DFT results

r²SCAN+rVV10 predicts that the ligand transfer F* + Al(CH3)3 → CH3* + AlF(CH3)2, which hands CH3 to a top Al atom (originally bonded to 6 F) on α-AlF3(01-12) at its sixfold site (1.92 nm² cell) (remark: the saddle may be that of another motion) has a C-Al separation at the saddle point (bond formed in the reaction) of 3.33 Å, an Al-F separation at the saddle point (bond formed in the reaction) of 1.99 Å, an Al-C separation at the saddle point (bond broken in the reaction) of 2.00 Å, a F-Al separation at the saddle point (bond broken in the reaction) of 2.10 Å and an ω<sub>imag</sub> at the TS, lower bound on its absolute value of 124 cm⁻¹.